## A15 Cr$_{3}$Ge, under biaxial strain of -3% in the (001) plane, other dimensions fixed
DFT (LDA) results
DOS near E$_{F}$ (about ±0.2 eV): 0.703 states/eV per atom